When FeSeBr7 (Pc) is calculated with r²SCAN+U+rVV10, the stiffness matrix element C$_{44}$ is 6.5 GPa, the stiffness matrix element C$_{55}$ is 3.5 GPa, the stiffness matrix element C$_{66}$ is 3.7 GPa, the stiffness matrix element C$_{15}$ is -0.6 GPa, the stiffness matrix element C$_{25}$ is 0.6 GPa and the stiffness matrix element C$_{35}$ is -0.6 GPa.

When orthorhombic MnFe(PO$_4$)$_2$ (No. 31) is calculated with r²SCAN+U, the stiffness matrix element C$_{11}$ is 164 GPa, the stiffness matrix element C$_{12}$ is -8.8 GPa, the stiffness matrix element C$_{13}$ is -2.6 GPa, the stiffness matrix element C$_{22}$ is 149 GPa, the stiffness matrix element C$_{23}$ is 35.7 GPa and the stiffness matrix element C$_{33}$ is 116 GPa.

When trigonal cesium iron chloride (Cs$_3$Fe$_2$Cl$_9$) (No. 164) is calculated with r²SCAN+U+rVV10, the stiffness matrix element C$_{11}$ is 44.8 GPa, the stiffness matrix element C$_{12}$ is 14.6 GPa, the stiffness matrix element C$_{13}$ is 9.2 GPa, the stiffness matrix element C$_{33}$ is 38.8 GPa, the stiffness matrix element C$_{44}$ is 10.1 GPa and the stiffness matrix element C$_{14}$ is 2.6 GPa.

We ran r²SCAN on monoclinic TlZn(SO$_4$)Cl (No. 14) and found that its stiffness matrix element C$_{11}$ is 38.5 GPa, its stiffness matrix element C$_{12}$ is 16.9 GPa, its stiffness matrix element C$_{13}$ is 12.8 GPa, its stiffness matrix element C$_{22}$ is 38.0 GPa, its stiffness matrix element C$_{23}$ is 11.7 GPa and its stiffness matrix element C$_{33}$ is 33.0 GPa.

We ran r²SCAN on monoclinic Ti$_4$ZnSn intermetallic (No. 12) and found that its stiffness matrix element C$_{44}$ is 92.6 GPa, its stiffness matrix element C$_{55}$ is 82.9 GPa, its stiffness matrix element C$_{66}$ is 109 GPa, its stiffness matrix element C$_{15}$ is -30.6 GPa, its stiffness matrix element C$_{25}$ is 0.1 GPa and its stiffness matrix element C$_{35}$ is 9.3 GPa.

We ran r²SCAN on tetragonal yttrium gold oxide (Y$_2$AuO$_4$) (No. 139) and found that its stiffness matrix element C$_{11}$ is 343 GPa, its stiffness matrix element C$_{12}$ is 192 GPa, its stiffness matrix element C$_{13}$ is 40.7 GPa, its stiffness matrix element C$_{33}$ is 211 GPa, its stiffness matrix element C$_{44}$ is -0.8 GPa and its stiffness matrix element C$_{66}$ is 104 GPa.

When rhombohedral lithium hexachloroiridate(IV) (No. 148) is calculated with r²SCAN+rVV10, the stiffness matrix element C$_{11}$ is 50.3 GPa, the stiffness matrix element C$_{12}$ is 15.7 GPa, the stiffness matrix element C$_{13}$ is 7.0 GPa, the stiffness matrix element C$_{33}$ is 28.6 GPa, the stiffness matrix element C$_{44}$ is 6.9 GPa and the stiffness matrix element C$_{14}$ is -0.4 GPa.

We ran r²SCAN on tetragonal magnesium scandium sulfide (Mg$_4$ScS$_5$) (No. 139) and found that its stiffness matrix element C$_{11}$ is 166 GPa, its stiffness matrix element C$_{12}$ is 50.3 GPa, its stiffness matrix element C$_{13}$ is 41.3 GPa, its stiffness matrix element C$_{33}$ is 158 GPa, its stiffness matrix element C$_{44}$ is 46.2 GPa and its stiffness matrix element C$_{66}$ is 68.3 GPa.

When rhombohedral BaAgAu$_4$Sn$_2$ intermetallic (No. 166) is calculated with r²SCAN, the stiffness matrix element C$_{11}$ is 105 GPa, the stiffness matrix element C$_{12}$ is 62.8 GPa, the stiffness matrix element C$_{13}$ is 44.7 GPa, the stiffness matrix element C$_{33}$ is 76.5 GPa, the stiffness matrix element C$_{44}$ is 16.6 GPa and the stiffness matrix element C$_{14}$ is -12.8 GPa.

We ran r²SCAN+rVV10 on Tl2CeAg2Te4 (#12) and found that its stiffness matrix element C$_{46}$ is 4.9 GPa.

We ran r²SCAN+U on tetragonal chromium vanadium molybdenum oxide (CrVMoO$_6$) (No. 102) and found that its stiffness matrix element C$_{11}$ is 326 GPa, its stiffness matrix element C$_{12}$ is 215 GPa, its stiffness matrix element C$_{13}$ is 174 GPa, its stiffness matrix element C$_{33}$ is 455 GPa, its stiffness matrix element C$_{44}$ is 131 GPa and its stiffness matrix element C$_{66}$ is 235 GPa.

We ran r²SCAN on RhPt2Al3 (P4/mmm) and found that its stiffness matrix element C$_{11}$ is 239 GPa, its stiffness matrix element C$_{12}$ is 180 GPa, its stiffness matrix element C$_{13}$ is 200 GPa, its stiffness matrix element C$_{33}$ is 225 GPa, its stiffness matrix element C$_{44}$ is 94.5 GPa and its stiffness matrix element C$_{66}$ is 90.0 GPa.

We ran r²SCAN on Fe2NiRuP2 (Pmc21) and found that its stiffness matrix element C$_{44}$ is 65.1 GPa, its stiffness matrix element C$_{55}$ is 122 GPa and its stiffness matrix element C$_{66}$ is 106 GPa.

When orthorhombic ordered Ta$_{0.5}$Nb$_{0.5}$Au (No. 35) is calculated with r²SCAN, the stiffness matrix element C$_{11}$ is 193 GPa, the stiffness matrix element C$_{12}$ is 171 GPa, the stiffness matrix element C$_{13}$ is 168 GPa, the stiffness matrix element C$_{22}$ is 221 GPa, the stiffness matrix element C$_{23}$ is 130 GPa and the stiffness matrix element C$_{33}$ is 249 GPa.

We ran r²SCAN+rVV10 on CdC2O4·3H2O (P-1) and found that its stiffness matrix element C$_{45}$ is -2.1 GPa, its stiffness matrix element C$_{46}$ is 1.4 GPa and its stiffness matrix element C$_{56}$ is -7.2 GPa.

We ran r²SCAN on orthorhombic tungsten palladium boride (W$_3$PdB$_3$) (No. 63) and found that its stiffness matrix element C$_{44}$ is 200 GPa, its stiffness matrix element C$_{55}$ is 213 GPa and its stiffness matrix element C$_{66}$ is 224 GPa.

When CaLaPtGe2 (C2/m) is calculated with r²SCAN, the stiffness matrix element C$_{11}$ is 104 GPa, the stiffness matrix element C$_{12}$ is 55.4 GPa, the stiffness matrix element C$_{13}$ is 45.4 GPa, the stiffness matrix element C$_{22}$ is 135 GPa, the stiffness matrix element C$_{23}$ is 64.3 GPa and the stiffness matrix element C$_{33}$ is 121 GPa.

When rhombohedral lithium zinc phosphate (No. 146) is calculated with r²SCAN, the stiffness matrix element C$_{11}$ is 127 GPa, the stiffness matrix element C$_{12}$ is 73.0 GPa, the stiffness matrix element C$_{13}$ is 51.7 GPa, the stiffness matrix element C$_{33}$ is 177 GPa, the stiffness matrix element C$_{44}$ is 28.2 GPa and the stiffness matrix element C$_{14}$ is 2.1 GPa.

We ran r²SCAN on monoclinic Ca$_4$Cu$_2$Ag$_5$ intermetallic (No. 10) and found that its stiffness matrix element C$_{44}$ is 25.4 GPa, its stiffness matrix element C$_{55}$ is 16.1 GPa, its stiffness matrix element C$_{66}$ is 25.0 GPa, its stiffness matrix element C$_{15}$ is -8.1 GPa, its stiffness matrix element C$_{25}$ is -1.1 GPa and its stiffness matrix element C$_{35}$ is -0.4 GPa.

We ran r²SCAN+rVV10 on monoclinic antimony trisulfide (No. 12) and found that its stiffness matrix element C$_{44}$ is 19.6 GPa, its stiffness matrix element C$_{55}$ is 2.5 GPa, its stiffness matrix element C$_{66}$ is 8.6 GPa, its stiffness matrix element C$_{15}$ is -5.9 GPa, its stiffness matrix element C$_{25}$ is -2.6 GPa and its stiffness matrix element C$_{35}$ is -3.7 GPa.

We ran r²SCAN on monoclinic hafnium zirconium iridium antimonide (HfZrIr$_2$Sb$_2$) (No. 6) and found that its stiffness matrix element C$_{11}$ is 271 GPa, its stiffness matrix element C$_{12}$ is 108 GPa, its stiffness matrix element C$_{13}$ is 117 GPa, its stiffness matrix element C$_{22}$ is 271 GPa, its stiffness matrix element C$_{23}$ is 117 GPa and its stiffness matrix element C$_{33}$ is 262 GPa.

We ran r²SCAN on hexagonal Mg$_2$Co$_3$Ga intermetallic (No. 194) and found that its stiffness matrix element C$_{11}$ is 228 GPa, its stiffness matrix element C$_{12}$ is 82.4 GPa, its stiffness matrix element C$_{13}$ is 49.0 GPa, its stiffness matrix element C$_{33}$ is 238 GPa and its stiffness matrix element C$_{44}$ is 45.8 GPa.

We ran r²SCAN+rVV10 on orthorhombic indium antimonide (In$_3$Sb) (No. 47) and found that its stiffness matrix element C$_{44}$ is 21.9 GPa, its stiffness matrix element C$_{55}$ is 8.9 GPa and its stiffness matrix element C$_{66}$ is 6.6 GPa.

When orthorhombic chlorotrifluoromethane (No. 36) is calculated with r²SCAN+rVV10, the stiffness matrix element C$_{44}$ is 5.0 GPa, the stiffness matrix element C$_{55}$ is 7.3 GPa and the stiffness matrix element C$_{66}$ is 1.6 GPa.